Computed values

Calculations on the reaction CH3C(C)CHC(CH3)CHO* + O* → CH3C(C)CHC(CH3)CO* + OH* on the Ru(0001) surface with harmonic transition-state theory on r2SCAN+rVV10//rev-vdW-DF2 (remark: the same calculation in rev-vdW-DF2 missed its lab check on barriers; a lower path, on which other bonds change too, may exist) yield a log10 of the site-normalized forward rate constant in s⁻¹ at unit coverages, 200 °C of -3.2, a log10 of the site-normalized forward rate constant in s⁻¹ at unit coverages, 300 °C of -0.3, a log10 of the site-normalized forward rate constant in s⁻¹ at unit coverages, 400 °C of 1.7 and a base-10 logarithm of the per-site reverse rate constant in s⁻¹ at 300 °C and unit coverages of -0.5. With harmonic transition-state theory on RPBE//rev-vdW-DF2, we obtain for CH3N(C)CH2* → CH3NC* + CH2* on Mo(110) a 200 °C forward rate constant, log10(k/s⁻¹) of 8.0, a 300 °C forward rate constant, log10(k/s⁻¹) of 9.0, a 400 °C forward rate constant, log10(k/s⁻¹) of 9.7 and a base-10 logarithm of the per-site reverse rate constant in s⁻¹ at 300 °C and unit coverages of -1.5. With harmonic transition-state theory on RPBE//rev-vdW-DF2, we obtain for *CHCO → *CHC + *O over Rh(211) a 200 °C forward rate constant, log10(k/s⁻¹) of -2.9, a 300 °C forward rate constant, log10(k/s⁻¹) of -0.1, a 400 °C forward rate constant, log10(k/s⁻¹) of 1.8 and a base-10 logarithm of the per-site reverse rate constant in s⁻¹ at 300 °C and unit coverages of -3.9.